Simulation summary

crystal  symmetry  theory  direction-averaged hole mass [m_0]
Bi4Th3O8S4  #139  r2SCAN+rVV10, averaged at 300 K  0.20